diamond-cubic germanium, Cr_i, at the measured lattice, charge +1, spin 5/2, about Td symmetry, nucleus: Ge with 4 Ge at 2.43 to 2.44 Å, 5.01 Å from the atom with the most spin, mean of 4 alike
functional: HSE06
remark: the isotropic part lacks core polarization
smallest-magnitude principal value of the ⁷³Ge hyperfine tensor: -2.29 MHz
⁷³Ge principal hyperfine coupling constant of intermediate magnitude: -2.29 MHz
principal ⁷³Ge HFCC of greatest magnitude: -2.32 MHz